Computed values

compound; symmetry; theory; volume [Å³/atom]
tetragonal Al2LaPt2; I4/mmm; r2SCAN; 19.7
orthorhombic F6NO2Sb; Cmmm; optB86b-vdW; 13.8